DFT results

Crystal  Symmetry  System  Method  Result
molybdenum gold silicide (Mo24AuSi7)  Im-3, No. 204  -  r²SCAN  ρ_calc 9.50 g/cc; energy relative to competing phases 18 meV per atom; crystal binding energy relative to isolated atoms 5.62 eV/atom; electronic density of states at the Fermi level N(EF) 0.49 per eV per atom
K3Ho(PO4)2  P2_1/m, No. 11  -  r²SCAN  ρ_calc 4.07 g/cc; energy relative to competing phases -40 meV per atom
intermetallic GaSn2Bi  I-42d, No. 122  -  r²SCAN  ρ_calc 6.33 g/cc; energy relative to competing phases 50 meV per atom; crystal binding energy relative to isolated atoms 2.87 eV/atom; electronic density of states at the Fermi level N(EF) 0.09 per eV per atom
PbFCl-type SrClF  -  -  r²SCAN+rVV10  ρ_calc 4.05 g/cc; energy relative to competing phases -63 meV per atom; crystal binding energy relative to isolated atoms 5.06 eV/atom
barium palladium antimonide (BaPdSb2)  P4/nmm, No. 129  -  r²SCAN+rVV10  ρ_calc 6.85 g/cc; energy relative to competing phases 108 meV per atom; crystal binding energy relative to isolated atoms 3.85 eV/atom; electronic density of states at the Fermi level N(EF) 0.58 per eV per atom
Ag8Cd3Ge4WTe12Se4  Cm, No. 8  -  r²SCAN+rVV10  ρ_calc 6.04 g/cc; energy relative to competing phases 118 meV per atom; crystal binding energy relative to isolated atoms 3.06 eV/atom; electronic density of states at the Fermi level N(EF) 0.04 per eV per atom
Mn7Si3O14  P2_1, No. 4  -  r²SCAN  ρ_calc 4.25 g/cc; energy relative to competing phases 54 meV per atom; crystal binding energy relative to isolated atoms 5.52 eV/atom
KGeON  Pca2_1, No. 29  -  r²SCAN  ρ_calc 3.88 g/cc; energy relative to competing phases -66 meV per atom; crystal binding energy relative to isolated atoms 4.26 eV/atom
thallium manganese fluoride (Tl2Mn3F8)  C2/m, No. 12  -  r²SCAN+U  ρ_calc 5.24 g/cc; energy relative to competing phases 56 meV per atom
intermetallic LuFe2Co  R-3m, No. 166  -  r²SCAN  ρ_calc 9.72 g/cc; energy relative to competing phases 35 meV per atom; crystal binding energy relative to isolated atoms 4.71 eV/atom; electronic density of states at the Fermi level N(EF) 0.42 per eV per atom
intermetallic Sc2Ni  Fd-3m, No. 227  -  r²SCAN  ρ_calc 4.50 g/cc; energy relative to competing phases 16 meV per atom; crystal binding energy relative to isolated atoms 4.56 eV/atom; electronic density of states at the Fermi level N(EF) 0.83 per eV per atom
rubidium scandium oxide (RbScO2)  R-3m, No. 166  -  r²SCAN+rVV10  ρ_calc 4.66 g/cc; energy relative to competing phases -44 meV per atom; crystal binding energy relative to isolated atoms 5.69 eV/atom
Si19Te8  R3c, No. 161  -  r²SCAN  ρ_calc 4.40 g/cc; energy relative to competing phases 109 meV per atom; crystal binding energy relative to isolated atoms 3.91 eV/atom
scandium molybdenum oxide (Sc2MoO6)  P4_2/mnm, No. 136  -  r²SCAN  ρ_calc 4.46 g/cc; energy relative to competing phases 47 meV per atom; crystal binding energy relative to isolated atoms 6.46 eV/atom
scandium zinc nitride (Sc3ZnN)  Pm-3m, No. 221  -  r²SCAN  ρ_calc 4.21 g/cc; energy relative to competing phases 11 meV per atom; crystal binding energy relative to isolated atoms 4.77 eV/atom; electronic density of states at the Fermi level N(EF) 0.23 per eV per atom
thallium strontium telluride (Tl2SrTe2)  R-3m, No. 166  -  optB86b-vdW  ρ_calc 6.86 g/cc; energy relative to competing phases 30 meV per atom
intermetallic Lu2IrIn  P4/mmm, No. 123  -  r²SCAN+rVV10  ρ_calc 12.68 g/cc; energy relative to competing phases 15 meV per atom; crystal binding energy relative to isolated atoms 5.66 eV/atom; electronic density of states at the Fermi level N(EF) 0.52 per eV per atom
Li6Ni9(PO4)8  P-1  -  r²SCAN+U  ρ_calc 4.01 g/cc; energy relative to competing phases 1 meV per atom
C14 YMg2  P6_3/mmc, No. 194  -  r²SCAN  ρ_calc 2.93 g/cc; energy relative to competing phases -7 meV per atom; crystal binding energy relative to isolated atoms 2.63 eV/atom; electronic density of states at the Fermi level N(EF) 0.90 per eV per atom
intermetallic Sr3MgSn3  Pmmn, No. 59  -  r²SCAN  ρ_calc 4.64 g/cc; energy relative to competing phases 13 meV per atom; crystal binding energy relative to isolated atoms 3.14 eV/atom; electronic density of states at the Fermi level N(EF) 0.31 per eV per atom
intermetallic TiMn2Al5  I4/mmm, No. 139  -  r²SCAN  ρ_calc 4.18 g/cc; energy relative to competing phases -7 meV per atom; crystal binding energy relative to isolated atoms 4.03 eV/atom; electronic density of states at the Fermi level N(EF) 0.28 per eV per atom
Zn3Ga2Ge3N8  P-4, No. 81  -  r²SCAN  ρ_calc 6.10 g/cc; energy relative to competing phases 12 meV per atom; crystal binding energy relative to isolated atoms 4.16 eV/atom
erbium nickel aluminum nitride (Er6Ni12Al18N)  Amm2, No. 38  no spin  r²SCAN  ρ_calc 6.54 g/cc; electronic density of states at the Fermi level N(EF) 0.35 per eV per atom
yttrium magnesium oxide (Y2MgO)  R-3m, No. 166  -  r²SCAN  ρ_calc 4.22 g/cc; energy relative to competing phases 180 meV per atom; crystal binding energy relative to isolated atoms 4.69 eV/atom; electronic density of states at the Fermi level N(EF) 0.41 per eV per atom